We ran r²SCAN+rVV10 on Co3Ta4Se12 [P-1] and found that its enthalpy of formation is -0.74 eV atom⁻¹.
When C12H12FeN10O2 [P2_1/c] is calculated with r²SCAN+rVV10, the number of electrons in occupied 2p states per N atom is 3.1, the barycentre of the filled part of the N 2p band referenced to the valence band edge Ev is -5.52 eV, the number of electrons in occupied 1s states per H atom is 0.6 and the barycentre of the filled part of the H 1s band referenced to the valence band edge Ev is -7.58 eV.
When RbKF3 [Imma] is calculated with r²SCAN, the smallest fluorine–fluorine separation d_min is 1.96 Å, the nearest-neighbour K–F distance is 2.55 Å and the nearest-neighbour Rb–F distance is 2.70 Å.
We ran r²SCAN on Nb4C2PS [P-6m2] (remark: metallic, and in good metals electrons carry most of the heat) and found that its electronic heat conductivity λe at 300 K by the Wiedemann–Franz–Lorenz law is 22 W/(m·K), its Pugh ratio (K/G) is 1.75, its speed of longitudinal sound waves is 7.38 km/s, its transverse wave speed cT is 4.20 km/s, its average sound speed v_avg is 4.67 km/s, its TD is 581 K and its κL,min is 1.5 W/(m·K).
We ran r²SCAN on LaNiCuAl2 [P4/nmm] and found that its mass per unit volume is 5.76 g/cm³.
We ran r²SCAN+rVV10 on Na3UGe2Se6 [C2/m] and found that its E(VB) − E(VB−1) in the spin channel of the valence-band maximum is 0.00 eV.
When Ca5In2Ga2 [Cmce] is calculated with r²SCAN, the principal EFG component Vzz at the In site is -10.7 ×10²¹ V/m², the indium electric field gradient (EFG) asymmetry parameter is 0.99, the magnitude of the In quadrupole coupling constant is 200 MHz, the highest In NQR frequency is 30.6 MHz, the principal EFG component Vzz at the Ga site is -8.87 ×10²¹ V/m² and the gallium electric field gradient (EFG) asymmetry parameter is 0.25.
We ran r²SCAN+rVV10 on TaWSe4 [P-6m2] and found that its CIE 1976 lightness is 65, its CIELAB a* (+ red, − green) is 2, its CIE b* is -10 and its CIE 1976 a,b chroma is 10.
When Mn2ZrF8 [C2/m] is calculated with r²SCAN+U, the mean-field critical temperature is 22 K, the Curie–Weiss temperature is -9.8 K, the width of the magnon spectrum is 2.8 meV and the maximum magnon velocity is 0.89 km/s.
When WCr [Pm-3m] is calculated with r²SCAN, the total spin moment (SOC included) is 0.03 μB per formula unit.
We ran r²SCAN+U on Sr2MnSnO6 [Fm-3m] and found that its nearest-neighbour Mn–O distance is 1.90 Å, its nearest-neighbour Sn–O distance is 2.03 Å and its nearest-neighbour Sr–O distance is 2.78 Å.
We ran HSE06 on RbAgBrCl [Cmcm] and found that its calculated bandgap is 3.16 eV.
We ran r²SCAN on Ti2CrRh [P4/mmm] and found that its calculated bandgap is 0.00 eV.
We ran HSE06 on Rb3LiCa2F9 [P-3m1] and found that its magnitude of the largest F magnetic moment within atomic spheres is 0.17 μ_B.
We ran r²SCAN on potassium indium tungstate [P-3m1] and found that its basal-plane hole effective mass is 3.3 m_e and its mh* (∥ c) is 4.5 m_e.
When Ir2InB [Imm2] is calculated with r²SCAN, the plasma frequency ωp is 4.66 eV, the Fermi velocity vF (rms) is 6.07 ×10⁵ m/s, the λ × ρ0 is 14.2 ×10⁻¹⁶ Ω m², the ħω_p,min is 3.54 eV, the max. plasma freq. is 6.06 eV and the resistivity × MFP along the best axis is 8.39 ×10⁻¹⁶ Ω m².
We ran HSE06 on K2Mn3Cl8 [R-3m] and found that its calculated bandgap is 4.90 eV.
We ran r²SCAN on Ni4Rh3Ir4 [Immm] and found that its nearest-neighbour Rh–Ir distance is 2.58 Å and its nearest-neighbour Ni–Ir distance is 2.60 Å.
When MnSbTe [P2_1/c] is calculated with r²SCAN+rVV10, the magnetic moment per atom is 1.33 μB per atom.
When LuAl3C3 [P63/mmc] is calculated with r²SCAN shifted to the HSE06 gap, the calculated excess of the optical onset over the energy gap is 1.31 eV, the E_onset (direct absorption, α = 10/μm) is 2.35 eV, the direct absorption coefficient at 589 nm is 3.8 per μm and the ideal solar cell efficiency for a 0.5 μm thick absorber with direct absorption only is 5.1 %.
When BaBiS3 [P212121] is calculated with r²SCAN+rVV10, the electron effective mass for density of states calculations is 2.5 m_e, the conduction-band effective DOS at 300 K is 1e+20 cm^-3, the gap to the next-higher conduction band is 0.00 eV, the hole eff. mass is 1.6 m_e, the hole DOS mass mdh is 2.6 m_e and the NV (300 K) is 1e+20 cm^-3.
When Zr3Pd2Pt [P2_1/m] is calculated with r²SCAN, the CIE 1976 lightness is 77, the CIELAB a* (+ red, − green) is 1, the CIE b* is 8 and the CIE 1976 a,b chroma is 8.
When platinum(II) sulfate [P4_2/m] is calculated with r²SCAN, the magnitude of the O quadrupole coupling constant is 8.97 MHz and the highest O NQR frequency is 2.55 MHz.
We ran r²SCAN on AuSb2O6 [P21/c] and found that its bulk modulus B is 159 GPa.